{"formula": "beta-Si3N4", "case": "N_Si defect, charge +2, Cs symmetry", "xc": "r2SCAN", "mean distance from N to 3 N neighbours (for the defect's N) [Å]": 1.360, "net spin moment [μB]": 1}